Simulation summary

r2SCAN ΔSCF on r2SCAN+rVV10 geometries gives a surface Si atom (bonded to 3 Si, and to C of the adsorbate; 1.6 Å below the adsorbate-free surface's top heavy atom) beside reacted InMe3 (split into C2H7InO (with OH from the slab, with no bond to the surface) and CH3 (on Si)) on Si(111), with one OH on each top Si atom (coverage 0.87 per nm²) (remark: its lab check passed, but had no case like this; an idealized termination; other products may be lower) a core-level Si 2p3/2 binding energy (from the vacuum level of the adsorbate-free surface, calibrated to one measured line) of 103.79 eV, a core-level Si 2p3/2 binding-energy shift (relative to the substrate's own line) of 0.18 eV, an initial-state part of the Si 2p3/2 shift (relative to the substrate's own line) of -0.07 eV and a final-state (screening) part of the Si 2p3/2 shift (relative to the substrate's own line) of 0.25 eV.

r2SCAN ΔSCF on r2SCAN+rVV10 geometries predicts that a Si atom (in a molecule with no bond to the surface; bonded to 3 H and N) of intact adsorbed SiH3(NEt2) on α-cristobalite SiO2(101) with 4.9 single silanols per nm² (coverage 0.61 per nm²) (remark: its lab check passed, but had no case like this) has a core-level Si 2p3/2 binding energy (from the vacuum level of the adsorbate-free surface, calibrated to one measured line) of 106.82 eV, a core-level Si 2p3/2 binding-energy shift (relative to the substrate's own line) of -1.82 eV, an initial-state part of the Si 2p3/2 shift (relative to the substrate's own line) of -1.59 eV and a final-state (screening) part of the Si 2p3/2 shift (relative to the substrate's own line) of -0.23 eV.